PtPdSi (100) (space group C2/m), 9.8 Å film by DFT-PBEsol → average nearest-neighbor distance 2.399 Å, z$_{max}$ − z$_{min}$ of the slab's atomic positions 7.781 Å, shortest interatomic distance d$_{min}$ 2.348 Å
NaLaS2 (space group I41/amd), (110) surface, 4.1 Å film by DFT-PBEsol → surface energy γ 0.69 J/m²
HfTiRuCu (space group P4mm) by SevenNet-l3i5 (machine-learned potential) → cell volume per atom 16.0 A^3/atom
6R-TaSe2 (space group R3m), sheet, 1 layer by DFT-r2SCAN → theoretical bandgap 0.00 eV; vs lab value: bulk TaSe2 (phase not stated): band gap 0 eV (a metal, no gap)